DFT results

crystal  symmetry  case  method  remark  displacement of the Er atom from the lattice site (charge +3) [Å]
HfO4Zr  No. 2  erbium substitutional on zirconium, alloy with ordered site occupancies  DD-RSH-CAM  this charge state isn't settled  0.21